Simulation summary

LaMgSr2 in P4mm, tetragonal / r2SCAN meta-GGA / La 5d electron count per atom (filled states) 2.8 / EF-referenced center of mass of the occupied La 5d partial DOS -0.89 eV / La 4f electron count per atom (filled states) 0.1 / EF-referenced center of mass of the occupied La 4f partial DOS -0.56 eV
P2PdTi2 in P6_3/mmc, hexagonal / r2SCAN meta-GGA / average net Bader charge per Ti atom 1.50 e / average net Bader charge per Pd atom -0.68 e / average net Bader charge per P atom -1.16 e
FeMgO8Se2 in I-4m2, tetragonal / r2SCAN+U / energy above the ground-state hull 132 meV per atom / crystal density 4.34 g/cm3
Al2MnSc8 in Immm, orthorhombic / r2SCAN meta-GGA / average net Bader charge per Sc atom 1.05 e / average net Bader charge per Mn atom -3.20 e / average net Bader charge per Al atom -2.62 e